First-principles data

Calculations on the (110) face of cobalt phosphosulphide (CoPS) [#14] (d_slab = 11.3 Å) with r2SCAN+rVV10 yield a CBM depth below vacuum of 4.92 eV. With HSE12, we obtain for the (100) face of InGa4As4Sb [#44] (d_slab = 8.3 Å) a CBM depth below vacuum of 3.64 eV. With r2SCAN+rVV10, we obtain for a sheet of Pt2SSe2Te [P21] (1 layer) (remark: doubtful) a CBM depth below vacuum of 4.02 eV. With DFT-r2SCAN, we obtain for the (11-20) face of Th2N2S [#164] (d_slab = 12.0 Å) a CBM depth below vacuum of 1.93 eV. Calculations on I incorporated on the Br sublattice in a sheet of YFBr2 (1/18 substitution) with DFT-PBEsol yield a CBM depth below vacuum of 3.73 eV. Calculations on the (11-20) face of strontium copper arsenide (SrCuAs) [#187] (d_slab = 6.2 Å) with DFT-r2SCAN yield a CBM depth below vacuum of 3.33 eV. Calculations on the (110) face of iron difluoride (FeF2) [#12] (d_slab = 9.2 Å) with DFT-PBEsol (remark: not the ground state) yield a CBM depth below vacuum of 4.48 eV. With HSEsol, we obtain for the (010) surface of PbHfO3 [P21/m] (8.6 Å film) a CBM depth below vacuum of 1.98 eV. With DFT-r2SCAN, we obtain for a (001) film of NaSbS2 (about 11 Å thick) a CBM depth below vacuum of 4.12 eV. Calculations on the (11-20) face of ScTlGeBr6 [#149] (d_slab = 7.0 Å) with DFT-HSE06 yield a CBM depth below vacuum of 3.23 eV. Calculations on a 2D slab of Sn2SSe [#26] (4-layer stack) with HSE06@PBE (remark: doubtful) yield a CBM depth below vacuum of 3.66 eV. With DFT-r2SCAN, we obtain for the (11-20) surface of InScO3 [R3m] (3.4 Å film) a CBM depth below vacuum of 3.33 eV. With DFT-HSE06, we obtain for the (110) face of nickel(II) molybdate (NiMoO4) [#63] (d_slab = 4.7 Å) a CBM depth below vacuum of 5.18 eV. Calculations on the (010) surface of Na5InO4 [Pmmn] (7.6 Å film) with DFT-PBEsol yield a CBM depth below vacuum of 2.22 eV. Calculations on a 2D slab of InGeS3 [#12] (2-layer stack) with MS-PBEl yield a CBM depth below vacuum of 4.58 eV. Calculations on a 2D slab of AsP with vdW-DF3-opt2 (remark: doubtful) yield a CBM depth below vacuum of 4.44 eV.